DFT results

| compound | case | functional | remark | core-level Sr 3d binding-energy shift (relative to the perfect crystal) [eV] | initial-state part of the Sr 3d shift (relative to the perfect crystal) [eV] | final-state (screening) part of the Sr 3d shift (relative to the perfect crystal) [eV] |
|---|---|---|---|---|---|---|
| antiferrodistortive TiSrO3 | Pd(Ti) center, charge 0, atom: Sr with 12 O at 2.66 to 2.87 Å and 1 Pd at 3.36 Å, 3.4 Å from the defect | r²SCAN ΔSCF | such values missed their lab check, which had only other elements | 0.05 | 0.05 | 0.00 |